r2SCAN gives SrGaTeO5 (C2/c, #15) an absorptance averaged over the solar spectrum in the opaque limit of 79 %, a VLT (10 nm film) of 97 %, a hyperbolic window width of 0.97 eV and a mean imaginary part of the interband dielectric function from 800 to 2500 nm of 2.6.